Computed values

r2SCAN+rVV10 predicts that an unsupported 8-cation-layer (100) slab cleaved from ferroelectric o-ZrO2 (Pca21) (polar axis c, with 2 H2O taken up on each face per 26 Å² cell) (remark: not checked against measurements; sensitive to the arrangement of H; the k-mesh can miss a band edge) has an average ionization potential of the two surfaces of 6.37 eV, an electron affinity χ (two-surface average) of 1.88 eV and a computed energy band gap (counting any surface states) of 4.49 eV.